The recoil ejection of Mo from the surface of initially bare Mo(100), then modified (added S: 10.1 per nm²) (kick along the outward normal to the Mo atom, which has 9 Mo-Mo and 4 Mo-S bonds to the surface and lies 1.56 Å below the highest atom, 0.79 nm² cell at 0 K, one trajectory after a recoil of 11.1 eV) was studied in r²SCAN molecular dynamics, where its local magnetic moment in the atomic spheres of the Mo at 107.43 fs equals 4.22 μB, its local magnetic moment in the atomic spheres of the Mo at 132.28 fs equals 4.37 μB, its local magnetic moment in the atomic spheres of the Mo at 157.76 fs equals 4.47 μB, its local magnetic moment in the atomic spheres of the Mo at 187.49 fs equals 4.48 μB and its local magnetic moment in the atomic spheres of the Mo at 221.46 fs equals 4.53 μB.